Computed values

1. platinum palladium silver boride PtPdAgB in R3m: HSE06 (remark: doubtful: it includes the strain energy of another functional's geometry) formation enthalpy -0.24 eV atom⁻¹